Computed values

crystal; symmetry; method; optical absorption edge at 1 μm⁻¹ (direct transitions only) [eV]; calculated blueshift of the absorption onset from the bandgap [eV]; optical absorption edge at 10 μm⁻¹ (direct transitions only) [eV]; α_direct at λ = 589 nm [per μm]; ideal solar cell efficiency for a 0.5 μm thick absorber with direct absorption only [%]
Rb2Y2PtO6; C2/m; r²SCAN shifted to the HSE06 gap; 4.10; 0.06; 4.22; 0.00; 0.0
Cs2B12Cl12 (cesium dodecachlorododecaborate); R-3; r²SCAN shifted to the HSE06 gap; 6.17; 1.74; 6.91; 0.00; 0.0
WTaRbO6; Ima2; r²SCAN shifted to the HSE06 gap; 4.98; 0.28; 5.09; 0.00; 0.0
AlBeH5; C2/c; r²SCAN shifted to the HSE06 gap; 5.75; 0.94; 6.65; 0.00; 0.0